| crystal | space group | functional | volume [Å³ per atom] |
|---|---|---|---|
| (BF3)(PF3) | P21 | r2SCAN+rVV10 | 14.1 |
| K4LiSn2N3 | P212121 | DFT-r2SCAN | 28.6 |
| LiPbNdIrO6 | P21 | DFT-r2SCAN | 14.0 |
| CaNb2S6 | P21/c | DFT-r2SCAN | 20.4 |
| Fe3Co3Ir2 | Amm2 | DFT-r2SCAN | 12.5 |
| CsFeSe2 | C2/c | DFT-r2SCAN | 31.9 |
| Co4CuC4 | I4/m | DFT-r2SCAN | 10.0 |
| Sr5Bi6NiO12Cl6 | Amm2 | r2SCAN+rVV10 | 19.1 |